{"compound": "YMg2Rh3", "space_group": "P-3m1", "method": "r²SCAN", "shortest Mg–Rh bond length [Å]": 2.62, "shortest Y–Rh bond length [Å]": 2.77}
{"compound": "CuAgSr₂Se₂F₂", "space_group": "P4̄m2, No. 115", "method": "r²SCAN", "shortest Sr–F bond length [Å]": 2.49, "shortest Ag–Se bond length [Å]": 2.66, "shortest Cu–Se bond length [Å]": 2.66}
{"compound": "titanium molybdenum sulfide (TiMoS₃)", "space_group": "P2₁/m, No. 11", "method": "r²SCAN", "shortest Mo–S bond length [Å]": 2.34, "shortest Ti–S bond length [Å]": 2.41}
{"compound": "copper palladium selenide (CuPd₃Se₆)", "space_group": "R3, No. 146", "method": "r²SCAN", "shortest Cu–Se bond length [Å]": 2.48, "shortest Pd–Se bond length [Å]": 2.53}